First-principles data

Crystal, Case, Method, Remark, Core-level As 3d5/2 binding-energy shift (relative to the substrate's own line) [eV]
"OH/H-terminated GaAs(110) (one OH on each top-layer Ga, one H on each top-layer As)", surface As atom (bonded to H and 3 Ga; 1.6 Å below the surface's top heavy atom; one of 6 alike), PBEsol ΔSCF on r²SCAN+rVV10 geometries, "its lab check passed, but had no case like this; the surface is metastable, as it has a lower form", 0.46